DFT results

- TiRu3Sn2 (P-3m1): DFT-r2SCAN net magnetic moment 0.00 μB per atom
- HfWSi (Pnma): DFT-r2SCAN net magnetic moment 0.00 μB per atom
- germanium monoarsenide (R3m): r2SCAN+D4 net magnetic moment 0.00 μB per atom
- scandium oxide fluoride (I4_1md): DFT-r2SCAN net magnetic moment 0.00 μB per atom
- Na9N3I8 (P-31m): DFT-PBE net magnetic moment 0.00 μB per atom
- Ni2SrBaO4 (C2/m): DFT-r2SCAN net magnetic moment 0.00 μB per atom
- V10K5O4F17 (Cmmm): r2SCAN+U net magnetic moment 0.00 μB per atom
- SeCl4SO3 (P3): r2SCAN+D4 net magnetic moment 0.00 μB per atom